We ran rev-vdW-DF2 on a sheet of PbSnSe2Te [R3m] (number of layers: 1) (remark: doubtful) and found that its electron work function is 5.51 eV.

We ran HSE06@PBE on the (010) surface of SnGeO4 [Cmmm] (9.8 Å film) and found that its VBM depth below vacuum is 8.51 eV.

When Ru2ZnSi (110) [P4/mmm] (8.2 Å thin film) is calculated with DFT (PBE), the electron work function is 4.71 eV.

When Ag [Fm-3m] is calculated with DFT (PBE), the compression modulus is 89 GPa. Measurements on it find a bulk modulus of 101 GPa.

When AgHF2 (11-20) [R-3m] (7.4 Å thin film) is calculated with HSE03, the calculated E_g^dir is 3.598 eV.

We ran DFT-LDA on B20 MnSi [P213] and found that its near-Fermi-level density of states (DOS, window half-width ≈ 0.2 eV) is 0.816 states/eV per atom, its spin polarization P close to the Fermi level is -21.38 % and its maximum local spin moment is 0.845 Bohr magnetons. As measured, MnSi (P213) has an ordered moment of 0.4 μB (cubic B20, for Mn, helimagnetic ordered state).

We ran DFT (PBE) on In5P3AsSb [R3m] and found that its Hill shear modulus is 15.39 GPa, its E_VRH is 41.92 GPa, its elastic tensor component C11 is 72.05 GPa, its elastic tensor component C12 is 51.00 GPa, its elastic tensor component C13 is 27.86 GPa and its elastic tensor component C33 is 98.67 GPa.

When the (001) surface of monoclinic HfO2 [P21/c] (5.2 Å film) is calculated with DFT (PBEsol), the surface energy γ is 1.49 J/m2.

When InAlAsSb (11-20) [P3m1] (8.6 Å thin film) is calculated with DFT (PBEsol), the calculated E_gap is 1.16 eV.

When Zn substituting for Ag in LaAgPbSb [P4/nmm] (1 in 8) is calculated with DFT (PBE), the energy of substitution is -0.14 eV.

When AlIn3C2O2 [P3m1] is calculated with SevenNet-0 (machine-learned potential), the compression modulus is 118 GPa.

We ran DFT (PBEsol) on Hg4ZnTe5 [Cm] and found that its lattice parameter along the a axis is 7.873 Å, its b lattice parameter is 4.546 Å and its lattice parameter c is 18.76 Å.